First-principles data

When TiSb2 (P4/nmm) is calculated with DFT-r2SCAN, the electrical resistivity at 300 K is 57 μΩ·cm.